Simulation summary

DFT-PBEsol gives Ge4SSe2Te in No. 12 a ⟨d⟩ from the Ge site to its 6 NNs of 2.798 angstrom.